When the reaction O-H* + SiH3(NSi2H6) → O-SiH3* + disilazane on a-SiO₂ with an OH site density of 4.1 sites/nm² (A = 1.45 nm² per cell) is calculated with HSE06-D3(BJ)//r2SCAN+rVV10 (remark: r2SCAN+rVV10 missed its lab check on barriers; one patch of a glass that a learned potential made; the slab has a lower form), the activation barrier from the adsorbed state is 0.76 eV and the energy of the transition state with respect to the separated reactants is -0.16 eV.

When the reaction C2H2(g) → C2H2* (addition to dangling bonds; one C atom bonds to each site) at the two atoms of the upper terrace's last dimer (bare Si and bare Si) on Si(001)-(2×1):H surface with SB steps of the rebonded type, bare only at the reaction site (A = 4.73 nm² per surface cell) is calculated with HSE06-D3(BJ)//r2SCAN+rVV10 (remark: r2SCAN+rVV10 missed its lab check on barriers), the activation energy from the adsorbed state is 0.04 eV, the ETS − E(separated reactants) is -0.72 eV, the reverse barrier is 2.44 eV and the energetic span of the reaction path (largest rise from any state to a later one) is 0.04 eV.